DFT results

compound; system; theory; remark; quadrupole coupling C_Q of ¹⁷O [MHz]
amorphous InGaZnO₄ with a low mass density of 5.24 g cm⁻³; "O atom (bonded to 2 Ga and 1 Zn; 3.95 Å from the defect) at interstitial H (charge +1; as a hydroxyl; nearest metals In at 2.6 Å, Zn at 2.6 Å, Ga at 2.7 Å, In at 2.8 Å and Zn at 2.8 Å)"; HSE06 on r²SCAN geometries; "such values missed their lab check; a learned potential made the glass"; 5.63